Calculated properties

Rb₄PtAs₂ (space group R3̄m, rhombohedral)
functional: DFT (PBEsol)
enthalpy of formation: -0.33 eV atom⁻¹